Q: What does r²SCAN give for a-In-Si-O (In:Si = 14:1) containing an H_i defect (charge +1, H bonded to an O whose In neighbours lie at 2.14, 2.15, 2.21 Å, next O at 1.54 Å from the H) (remark: a learned potential made the glass; this method's wavenumbers just missed their lab check)?
A: The harmonic O-H stretch wavenumber is 2737 cm-1, the O-H bond length is 1.016 Å and the Bader charge of H is 0.63 e.

Q: What does r²SCAN give for interstitial H in amorphous In-Sn-Zn oxide (In:Sn:Zn = 3:1:2) (charge +1, as a hydroxyl whose O is bonded to In at 2.13 Å, Zn at 2.18 Å, In at 2.38 Å, with the next O 2.15 Å from H) (remark: a learned potential made the glass; this method's wavenumbers just missed their lab check)?
A: The harmonic O-H stretch wavenumber is 3630 cm-1, the O-H bond length is 0.971 Å and the Bader charge of H is 0.57 e.

Q: What does r²SCAN give for H_i in a-In-Ga-Sn-O (In:Ga:Sn = 1:1:1) (charge state q = +1, hydroxyl with r(O–Sn) = 2.13, 2.34 Å and r(H···O) = 2.3 Å to the next O) (remark: a learned potential made the glass; this method's wavenumbers just missed their lab check)?
A: The harmonic O-H stretch wavenumber is 3641 cm-1, the O-H bond length is 0.972 Å and the Bader charge of H is 0.59 e.

Task: estimate the r²SCAN result for a-In-Mg-O (In:Mg = 5:1) containing an H_i defect (charge state q = +1, hydroxyl with r(O–In) = 2.14, 2.20 Å and r(H···O) = 1.63 Å to the next O) (remark: a learned potential made the glass; this method's wavenumbers just missed their lab check).
Answer: harmonic O-H stretch wavenumber 3005 cm-1, O-H bond length 1.000 Å and Bader charge of H 0.61 e

Q: What does r²SCAN give for interstitially incorporated H in amorphous In–Ga–Sn–Zn–O (atomic ratio In:Ga:Sn:Zn = 2:1:1:2) (q = +1, hydroxyl site: O coordinated by Zn (2.03 Å), In (2.27 Å), In (2.39 Å), next O 1.72 Å away from H) (remark: a learned potential made the glass; this method's wavenumbers just missed their lab check)?
A: The harmonic O-H stretch wavenumber is 3120 cm-1, the O-H bond length is 0.996 Å and the Bader charge of H is 0.61 e.

Q: What does r²SCAN give for interstitial H in amorphous In2O3 (in cells of 150 atoms) (charge +1, H bonded to an O whose In neighbours lie at 2.28, 2.31, 2.41 Å, next O at 2.44 Å from the H) (remark: a learned potential made the glass; this method's wavenumbers just missed their lab check)?
A: The harmonic O-H stretch wavenumber is 3635 cm-1, the O-H bond length is 0.972 Å and the Bader charge of H is 0.57 e.

Task: estimate the r²SCAN result for H_i in a-In-Hf-Zn-O (In:Hf:Zn = 3:1:2) (q = +1, hydroxyl, r(O–Zn) = 1.96 Å, r(O–Hf) = 2.12 Å, r(H···O) = 1.76 Å for the next-nearest O) (remark: a learned potential made the glass; this method's wavenumbers just missed their lab check).
Answer: harmonic O-H stretch wavenumber 3290 cm-1, O-H bond length 0.986 Å and Bader charge of H 0.61 e

Task: estimate the r²SCAN result for interstitial H in amorphous In-Sb oxide (In:Sb = 5:1) (charge -1, as a hydroxyl whose O is bonded to In at 2.12 Å, In at 2.28 Å, with the next O 1.81 Å from H) (remark: a learned potential made the glass; this method's wavenumbers just missed their lab check).
Answer: harmonic O-H stretch wavenumber 3427 cm-1, O-H bond length 0.980 Å and Bader charge of H 0.59 e

Task: estimate the r²SCAN result for H_i in a-In-Sn-Zn-O (In:Sn:Zn = 4:1:1) (charge +1, hydroxyl O bonded to Zn at 2.00 and 2.23 Å and Sn at 2.24 Å, next O at 1.7 Å from H) (remark: a learned potential made the glass; this method's wavenumbers just missed their lab check).
Answer: harmonic O-H stretch wavenumber 3150 cm-1, O-H bond length 0.992 Å and Bader charge of H 0.61 e